Calculations on random vacancies on the Si sublattice of titanium disilicide in Cmcm (3.0 per 100 lattice sites, or 5% of the Si sites) with DFT (PBEsol) yield a minimum interatomic distance r$_{min}$ for Ti-Ti pairs of 3.14 Å, a closest Ti···Si contact of 2.49 Å and a minimum interatomic distance r$_{min}$ for Si-Si pairs of 2.33 Å.
Calculations on random vacancies on the Ti sublattice of titanium(III) nitride in Fm-3m (2.9 per 100 lattice sites, or 6% of the Ti sites) with DFT (PBEsol) yield a minimum interatomic distance r$_{min}$ for Ti-Ti pairs of 2.81 Å, a closest Ti···N contact of 1.95 Å and a minimum interatomic distance r$_{min}$ for N-N pairs of 2.83 Å.
Calculations on Ti randomly substituted for Ta in tantalum(IV) carbide in Fm-3m (2.9 per 100 lattice sites, or 6% of the Ta sites) with DFT (PBEsol) yield a minimum interatomic distance r$_{min}$ for Ti-Ti pairs of 3.10 Å, a closest Ti···Ta contact of 3.09 Å, a closest Ti···C contact of 2.18 Å, a minimum interatomic distance r$_{min}$ for Ta-Ta pairs of 3.10 Å, a closest Ta···C contact of 2.19 Å and a minimum interatomic distance r$_{min}$ for C-C pairs of 3.08 Å.